When a single Ag adatom at a square-microfacet (A-type) step on the Al(111) surface is calculated with transition-state theory on RPBE with r2SCAN+rVV10's prefactor (remark: the same calculation in r2SCAN+rVV10 missed its lab check on barriers; the prefactor is assumed, and may be tenfold off; only a scale, as the barrier is under 3 kT), the interlayer mass-transport rate per path, exchange mechanism, downward, at 250 °C is 1.3e+11 s⁻¹ and the interlayer mass-transport rate per path, exchange mechanism, downward, at 400 °C is 2.2e+11 s⁻¹.
When a single Zn adatom at a triangular-microfacet step edge (B step) on the (0001) face of Hf is calculated with transition-state theory on PBEsol (remark: the same calculation in r2SCAN+rVV10 missed its lab check on barriers; the prefactor is assumed, and may be tenfold off), the interlayer mass-transport rate per path, exchange mechanism, downward, at 25 °C is 350 s⁻¹, the interlayer mass-transport rate per path, exchange mechanism, downward, at 100 °C is 33000 s⁻¹, the interlayer mass-transport rate per path, exchange mechanism, downward, at 250 °C is 5.9e+06 s⁻¹ and the interlayer mass-transport rate per path, exchange mechanism, downward, at 400 °C is 1e+08 s⁻¹.
We ran transition-state theory on RPBE with PBEsol's prefactor on a single Co adatom at a triangular-microfacet step edge (B step) on the (111) face of Pd (remark: the same calculation in r2SCAN+rVV10 missed its lab check on barriers; the adatom is metastable, as it's lower once it enters or rearranges the surface; the slab's magnetism may be an artefact; the prefactor is assumed, and may be tenfold off) and found that its interlayer mass-transport rate per path, exchange mechanism, downward, at 25 °C is 5.7e+10 s⁻¹ and its interlayer mass-transport rate per path, exchange mechanism, downward, at 100 °C is 1.3e+11 s⁻¹.
When a single Pt adatom at a triangular-microfacet step edge (B step) on the (0001) face of Ti is calculated with transition-state theory on r2SCAN+rVV10 with PBEsol's prefactor (remark: this method missed its lab check on barriers; the prefactor is assumed, and may be tenfold off), the interlayer mass-transport rate per path, exchange mechanism, downward, at 25 °C is 5.4e+06 s⁻¹, the interlayer mass-transport rate per path, exchange mechanism, downward, at 100 °C is 7.2e+07 s⁻¹, the interlayer mass-transport rate per path, exchange mechanism, downward, at 250 °C is 1.4e+09 s⁻¹ and the interlayer mass-transport rate per path, exchange mechanism, downward, at 400 °C is 7e+09 s⁻¹.
When a lone Zn adatom at a step of Rh(100) whose edge runs along a close-packed row is calculated with transition-state theory on RPBE with PBEsol's prefactor (remark: the same calculation in r2SCAN+rVV10 missed its lab check on barriers; the prefactor is assumed, and may be tenfold off), the interlayer mass-transport rate per path, exchange mechanism, downward, at 25 °C is 4.6e-09 s⁻¹, the interlayer mass-transport rate per path, exchange mechanism, downward, at 100 °C is 7.5e-05 s⁻¹, the interlayer mass-transport rate per path, exchange mechanism, downward, at 250 °C is 4.7 s⁻¹ and the interlayer mass-transport rate per path, exchange mechanism, downward, at 400 °C is 2200 s⁻¹.